Calculated properties

[rev-vdW-DF2] crystalline Mn(C5H5)(CO)3, molecular crystal in the P21/c structure, primitive cell of 4 formula units: mean Mn–C bond distance = 2.007 Å, intermolecular d_min(O···H) = 2.35 Å, intermolecular d_min(C···H) = 2.79 Å, intermolecular d_min(O···C) = 3.19 Å, intermolecular d_min(Mn···C) = 4.20 Å